formula, space group, method, magnetization M [μB/atom]
MnV4O5, C2/m, r²SCAN+U, 0.00
Hf7Ir3, P63mc, DFT-r2SCAN, 0.00
B4SiV3, P-6m2, DFT-r2SCAN, 0.00
TaW, Pm-3m, DFT-PBE, 0.00
Ba4Cu3O12W, R-3m, DFT-r2SCAN, 0.00
Cs2S5Si2, P-43m, DFT-PBE, 0.00
F6MgNa2Ni, Pc, r²SCAN+U, 0.00
I4K2Pd, P4/mmm, DFT-r2SCAN, 0.00